According to AM05+SOC, rock-salt rubidium chloride (at 0.5 GPa) has a calculated Eg (direct) of 5.160 eV. Experimentally, RbCl (NaCl structure, Fm-3m) at ambient pressure has a band gap of 8.5 eV.
According to PBEsol, MgPbSe2 (P4/mmm) has a cell volume per atom of 25.0 Å³/atom.